the removal of one chlorine atom from an isolated RhFCl2 molecule to leave RhFCl was studied in r2SCAN-D4//ωB97X-D3(BJ) (remark: not checked against measurements), where its bond dissociation energy at 0 K equals 2.59 eV.

A Zn atom (bonded to 4 O; 3.81 Å from the defect) at interstitial H (charge -1; as a hydroxyl; nearest metals Zn at 2.5 Å, Zn at 2.6 Å, Zn at 2.7 Å, Zn at 3.0 Å and Zn at 3.0 Å) in non-crystalline Ga-Zn oxide of metal composition Ga:Zn = 1:5 was studied in HSE06 on r2SCAN geometries (remark: such values missed their lab check; a learned potential made the glass; it may ionize in a larger cell; metals trap two of the electrons, and in HSE06 such forms are almost never as stable as charge +1), where its quadrupole coupling C_Q of ⁶⁷Zn equals -10.0 MHz.

A Cl atom (in CHCl3MoO2; bonded to Mo; Cl-Mo 2.26 Å) of the adsorbed product of the step O-MoCl4* + HCOOH → O-MoCl3(O2CH)* + HCl (earlier: MoCl5 binds at O-H and loses Cl as HCl) on silanol-terminated SiO2 (α-cristobalite, (101) face) with 4.9 single ≡Si–OH sites per nm² (θ = 0.61 nm⁻²) was studied in r2SCAN ΔSCF on r2SCAN+rVV10 geometries (remark: its lab check passed, but had no case like this; the product may have lower forms), where its core-level Cl 2p3/2 binding energy (from the vacuum level of the adsorbate-free surface, calibrated to one measured line) equals 205.29 eV.

Within CCSD(T)//PBE0-D3(BJ), the gas-phase reaction AsH2Br → AsH2 + Br is found to have a bond dissociation enthalpy at 298 K of 249.1 kJ/mol.

the gas-phase reaction MoO2Br2 + Si(NH2)(OSiH3)3 → MoO2(NHSi(OSiH3)3)Br + HBr (second reactant: a molecular model of an amino group on oxide; surface modeled: silicon oxynitride) was studied in ωB97M-V//ωB97X-D3(BJ) (remark: another of the model's groups binds in the highest saddle, which may lie too low), where its Eckart tunneling factor at the highest transition state (100 °C) equals 1, its Eckart tunneling factor at the highest transition state (200 °C) equals 1, its Eckart tunneling factor at the highest transition state (300 °C) equals 1 and its Eckart tunneling factor at the highest transition state (400 °C) equals 1.

Oxygen on the selenium site in cristobalite-like GeSe2 [I-42d, tetragonal] was studied in DD-RSH-CAM (remark: a further charge may be stable), where its highest stable charge equals 0.00 e.

Within r2SCAN ΔSCF, the O atom (of those within 4 Å) whose 1s level changes most at an O vacancy holding one H (charge -1; with two electrons trapped on metals) in amorphous-phase InGaZnO4 (remark: not checked against measurements; a learned potential made the glass; some sites may ionize in a larger cell; some sites aren't minima in HSE06; some sites include a lasting rearrangement of the glass; most sites are probably less stable than at charge +1) is found to have a scatter (1σ) of the core-level O 1s binding-energy shift (over 47 sites) of 0.49 eV.

Within TASK on r2SCAN+rVV10 geometries, a tetragonal BaTiO3(001) thin film (space group P4mm) with iridium (001) top and bottom electrodes shorted together (17 cation planes thick, ending in TiO2, fcc Ir strained to fit the film, abrupt single-domain model) (remark: the same calculation in r2SCAN+rVV10 missed its lab check; carriers spilled into the film in r2SCAN+rVV10, so barriers and fields reflect a pinned band edge, not the interface; includes any change in the interface's bonding) is found to have a change in the electron barrier on polarization switching (pointing away from the electrode minus toward it) of 0.82 eV.

wurtzite AlN with Nd on 33.3% of the cation sites (stress-free, one quasi-random Al32Nd16N48 cell) was studied in r2SCAN+rVV10, where its longitudinal sound speed along c at open circuit equals 7.09 km/s.

Substitutional lithium in Ta [Im-3m, cubic] was studied in r2SCAN, where its relaxation volume (216-site supercell) equals -3.2 Å³, its distance from the defect atom to the nearest Ta atom equals 2.85 Å and its Bader charge of the Li defect atom equals 0.82 e.

Within LDA, an anatase cell of 8 TiO2 units in which gallium replaces 2 of the titanium atoms and chlorine replaces 2 of the oxygen atoms (space group P21, fully optimized lattice, most stable atomic arrangement found, axes referred to ideal anatase with a ≤ b) (remark: the same calculation in r2SCAN+rVV10 missed its lab check; the anatase cell is probably only metastable) is found to have a soft-mode frequency along a of 297 cm-1, a soft-mode frequency along b of 297 cm-1, a soft-mode frequency along c of 507 cm-1, a soft-mode share of the ionic permittivity along a of 0.10, a soft-mode share of the ionic permittivity along b of 0.10 and a soft-mode share of the ionic permittivity along c of 0.23.

Within r2SCAN, an O atom (bonded to 1 Al at 1.81 Å and 3 W at 2.03 to 2.15 Å; 3.0 Å from the defect's centre; 1.1 Å outside the electrode's outer plane) at Cl on O's site (1.8 Å into the amorphous Al2O3 from the electrode's outer plane) in a stack of a-Al2O3 between two W(110) contacts (6.2 extra O/nm²) (remark: one small model of the interface; the stack has a lower, rebuilt form; includes a wider rearrangement of the stack; atoms move off their sites) is found to have a Bader charge of O (ground state) of -1.38 e.

Within r2SCAN, silver on the gallium site in β-Ga2O3 [C2/m, monoclinic] (Ga site, CN = 6 (O), d_avg = 2.00 Å, M = 2 μB (q = 0), 1 μB (q = -1)) (remark: such energies were too low in their lab check) is found to have a vertical emission energy if radiative (electron capture at charge 0) of 0.36 eV and a vertical photoionization energy (electron release from charge -1) of 2.16 eV.

Within r2SCAN, the silicon vacancy in TaSi2 [P6222, hexagonal] (remark: this method missed its lab check on diffusion in compounds) is found to have a migration barrier (in the basal plane) of 0.49 eV, an activation energy of diffusion, formation plus migration (in the basal plane, stoichiometric crystal at 300 °C) of 2.49 eV, a migration barrier (along c) of 0.91 eV and an activation energy of diffusion, formation plus migration (along c, stoichiometric crystal at 300 °C) of 2.91 eV.

Within rev-vdW-DF2, adsorbed cyclo-CH(SiI2)CHCHCHCH on the Si-terminated (210) surface of TiSi (indexed with b < c < a) (remark: some starts fell apart, so it may be short-lived) is found to have a net Bader charge on the adsorbate of -1.57 e, a work function change on adsorption (one adsorbate per 0.97 nm²) of -0.11 eV and a highest harmonic wavenumber of the adsorbate of 3115 cm-1.

the second transition state in the aqueous cleavage of the Si-Si bond of Si(OSiH3)(SiH3)(OH)-SiH3 (a cluster model of silicon with oxygen) by water (3 further explicit waters, in pure water, associative path; at this point: Si-Si breaks) was studied in B3LYP-D4/C-PCM, where its Si-Si distance (bond to the leaving group) equals 2.980 Å and its magnitude of the imaginary frequency equals 90 cm-1.